Computed values

| crystal | space group | case | functional | remark | result |
|---|---|---|---|---|---|
| Na6CrFeSi2C2O14 | Pm, #6 | +2.25% shear strain between [010] and [100] | HSE06 | not the ground state | magnetization M 0.31 Bohr magnetons per atom |
| Mo5Ir | Amm2, #38 | - | PET-OMat-S (machine-learned potential) | - | lowest q = 0 optical phonon frequency ν_opt (minus sign if imaginary) -141.3 cm-1 |
| higher manganese silicide Mn4Si7 | - | - | LAK | - | m_e* 1.81 mₑ |
| rubidium hexafluorobromate | R-3m, #166 | on the lattice of CsBrF6 | HSE06 | - | calculated minimum vertical band gap 5.195 eV |
| ScInS2 | R3m, #160 | - | HSE06 | - | calculated energy gap 0.87 eV |
| In4BiTe3 | I4/mmm, #139 | - | PET-MAD-S 1.6 (machine-learned potential) | without LO-TO splitting | maximum zone-center phonon frequency (no LO-TO splitting) 122 cm-1 |
| GaB2As2Sb | Imm2, #44 | -0.5% biaxial strain in the (100) plane | PBEsol | - | volume 17.4 A^3/atom |
| C10H6Al2F4N4 | C2/m | - | r²SCAN+D3(BJ) | - | harmonic average of the effective mass of holes over crystal directions 3.359 mₑ |
| Au3Ni4 | C2/m, #12 | - | r2SCAN | - | volumetric mass density 14.36 g/cm^3; mean nearest-neighbor separation 2.525 angstrom; unit-cell edge length a 8.187 angstrom; cell length b 3.888 angstrom; c-axis lattice parameter 6.129 angstrom; angle between the a and c axes of the conventional cell 101.8 degrees |
| Cs2Rb2HgSb2 | R-3m | -2% biaxial strain in the (0001) plane | HSE06 | - | unit-cell edge length a 6.275 angstrom; c-axis lattice parameter 31.97 angstrom; volumetric mass density 4.025 g/cm^3; mean nearest-neighbor separation 3.341 angstrom; shortest Sb–neighbor distance in the first coordination shell 2.671 angstrom; distance from antimony to the furthest atom in its first coordination sphere 2.671 angstrom |
| Cu9ZnGa2 | P4/mmm, #123 | - | PBEsol | - | power reflection coefficient at 589 nm 67.94 %; real part of the complex refractive index at 589 nm 1.305; k at 589 nm 3.312; real part of the complex refractive index at 193 nm 1.152; k at 193 nm 1.851 |
| Li2ScInS4 | P2221, #17 | - | optPBE-vdW | doubtful | harmonic average of the effective mass of holes over crystal directions 1.493 mₑ |